First-principles data

| formula | symmetry | case | method | remark | result |
|---|---|---|---|---|---|
| MgZr₃Pt₂AuAl₂ | Amm2 | - | r²SCAN | - | cell volume per atom 18.4 A^3/atom |
| ordered Si₀.₅Sn₀.₅ | Imm2 | uniaxial [001] strain of -4.5% | MACE-MPA-0 (machine-learned potential) | - | strain-induced change in total energy 7.368 meV/atom; uniaxial normal stress (compression negative) -1.721 GPa |
| PtIr₂ | P3̄m1 | - | GGA-PBEsol | - | c-axis electron-phonon resistivity at 300 K 8.288 uOhm cm; electron-phonon coupling constant λ 0.434; electron mean free path λ (300 K) 7.089 nm |
| MnCoPtNi | Pmmm | -1.5% biaxial strain in the (001) plane | GGA-PBEsol | - | cell volume per atom 11.7 A^3/atom |
| PdTl2Cl6 | Fm-3m | - | r²SCAN | doubtful: two programs disagree under PBEsol | computed band gap 1.21 eV |
| Hf₃VAl₂C₂ | P3m1 | - | HSE | - | lowest zone-centre optic mode frequency (negative when imaginary) 61.57 cm⁻¹ |
| HfZr₃C₂As₂ | P3m1 | - | MACE-MPA-0 (machine-learned potential) | - | cell volume per atom 16.4 A^3/atom |
| KLaIn₂Br₆ | R3 | - | PET-OMat-S (machine-learned potential) | - | formation energy per atom -1.57 eV atom⁻¹ |
| BaMg₄Sn₂Si | P4/mmm | - | r²SCAN | - | crystal density 3.946 g/cc; average nearest-neighbor distance 2.961 Å; unit-cell edge length a 4.774 Å; lattice constant c 9.233 Å; average nearest-neighbor distance at the 5-coordinate Sn site 2.882 Å |
| Mn2N | P63/mmc | - | GGA-PBEsol | - | formation energy per atom -0.48 eV atom⁻¹ |
| SrN₂ (strontium diazenide) | I4/mmm | - | HSE | - | near-Fermi-level density of states (DOS, window half-width ≈ 0.2 eV) 0.366 states/eV per atom; Fermi velocity averaged over the Fermi surface 6.875 10⁵ m/s |
| TiSi₃Ge₄ | Pm | - | r²SCAN | - | lowest zone-centre optic mode frequency (negative when imaginary) 68.67 cm⁻¹ |
| CdBe₃Se₃Te | R3m | - | GGA-PBEsol | - | average electron effective mass 0.28 mₑ |
| V₂In₂N | R3̄m | - | r²SCAN | without LO-TO splitting | maximum zone-center phonon frequency (no LO-TO splitting) 619 cm⁻¹ |
| ZrPtPdIn | F4̄3m | - | GGA-PBEsol | - | cell volume per atom 17.6 A^3/atom |
| Sn₃C | P3̄m1 | - | HSE12s | - | cell volume per atom 23.5 A^3/atom |
| MnSnAl | P42/mmc | on the lattice of MnGaAl | r²SCAN | - | near-Fermi-level density of states (DOS, window half-width ≈ 0.2 eV) 0.444 states/eV per atom; spin polarization near the Fermi level -9.16 %; largest local spin magnetic moment μ_spin 2.135 μ_B |
| V₂Co₃ | I4/mmm | external pressure of 16 GPa | GGA-PBEsol | - | cell volume per atom 10.5 A^3/atom |
| Au₅Si | P6̄2m | - | HISS+SOC | - | near-Fermi-level density of states (DOS, window half-width ≈ 0.2 eV) 0.265 states/eV per atom |
| CaInFeF6 | P3m1 | - | HSE | - | magnetic moment 0.56 μ_B/atom |
| PtAu3 | C2/m | -1.2% biaxial strain in the (001) plane | optB88-vdW | - | near-Fermi-level density of states (DOS, window half-width ≈ 0.2 eV) 0.397 states/eV per atom; Fermi velocity averaged over the Fermi surface 7.753 10⁵ m/s |
| hexagonal Sb₂Te | P3̄m1 | ε_biax = +3% in the (0001) plane | r²SCAN+D3(BJ) | - | strain perpendicular to the (0001) plane -3.672 % |
| NbMoRuPt | Pmmm | - | PET-MAD-S 1.6 (machine-learned potential) | - | GH 109.2 GPa; Young's modulus (Voigt–Reuss–Hill average) 286.4 GPa; Poisson's ratio (Voigt–Reuss–Hill average) 0.311; aggregate compressional wave velocity VP 5.503 km/s; isotropic aggregate VS 2.882 km/s; Debye temperature from elastic wave velocities 386.6 K |
| CaS₃ (calcium trisulfide) | Aea2 | - | GGA-PBEsol | doubtful | average ε∞ 6.901; directionally averaged long-wavelength refractive index 2.627 |
| SrSn₂Te₃ | P3̄m1 | - | rSCAN | - | average electron effective mass 0.19 mₑ |
| CaPS₂Br | C2/m | - | r²SCAN+D3(BJ) | - | crystal density 2.866 g/cc; average nearest-neighbor distance 2.419 Å; unit-cell edge length a 13.54 Å; cell length b 3.721 Å; lattice constant c 9.902 Å; angle between the a and c axes of the conventional cell 92.37 ° |
| MgCdS2 | P-4m2 | - | r²SCAN | - | computed band gap 2.63 eV |
| NbO (niobium monoxide) | R3̄m | lattice fixed to that of VO | SOGGA | - | near-Fermi-level density of states (DOS, window half-width ≈ 0.2 eV) 0.352 states/eV per atom; Fermi velocity averaged over the Fermi surface 9.280 10⁵ m/s |
| AgGaSnSe₄ | I4̄ | - | PET-OMat-S (machine-learned potential) | - | cell volume per atom 28.5 A^3/atom |
| CdI2-type vanadium diiodide | - | uniaxial [11̄00] strain of +3% | rVV10 | - | largest local spin magnetic moment μ_spin 2.781 μ_B; strain-induced change in total energy 4.497 meV/atom; uniaxial normal stress (compression negative) 1.498 GPa |
| KNaLi₂Se₂ | P4mm | - | WC | - | cell volume per atom 22.2 A^3/atom |
| Zn₆Se₅O | Pm | - | HSE | - | formation energy per atom -0.88 eV atom⁻¹ |